Simulation summary

When BiNi2AlO6 in P-3c1 is calculated with r²SCAN+U+rVV10, the net magnetization is 0.00 Bohr magnetons per atom. When WMn3Al4Si4 in P4/nmm is calculated with r²SCAN, the net magnetization is 0.00 Bohr magnetons per atom. When Nb2SeS2 in P21/m is calculated with r²SCAN+rVV10, the net magnetization is 0.00 Bohr magnetons per atom. When ScIn5O4 in P4/nmm, No. 129 is calculated with r²SCAN, the net magnetization is 0.00 Bohr magnetons per atom. When Nb8Si in R-3 is calculated with r²SCAN, the net magnetization is 0.00 Bohr magnetons per atom. When Ga2MoO6 in P63/mcm, No. 193 is calculated with r²SCAN, the net magnetization is 0.00 Bohr magnetons per atom. When Cr3CoB2 in Fmm2 is calculated with r²SCAN (remark: the magnetic order is undecided), the net magnetization is 0.00 Bohr magnetons per atom. When ordered In0.5Ga0.5Sb2 in P-3m1, No. 164 is calculated with r²SCAN+rVV10, the net magnetization is 0.00 Bohr magnetons per atom.